Calculated properties

According to r2SCAN ΔSCF on r2SCAN+rVV10 geometries, a surface Zr atom (bonded to 6 O, and to Cl of the adsorbate; 1.6 Å below the adsorbate-free surface's top heavy atom; one of 2 alike) beside reacted SiHCl3 (split into Cl2HSi (on O and Zr) and Cl (on Zr)) on hydroxylated monoclinic ZrO2(-111), with 4.5 bridging OH per nm² (coverage 0.75 per nm²) (remark: its lab check passed, but had no case like this; other products may be lower; less sure for a transition metal in a compound) has a core-level Zr 3d5/2 binding-energy shift (relative to the substrate's own line) of 0.16 eV, an initial-state part of the Zr 3d5/2 shift (relative to the substrate's own line) of 0.11 eV and a final-state (screening) part of the Zr 3d5/2 shift (relative to the substrate's own line) of 0.05 eV.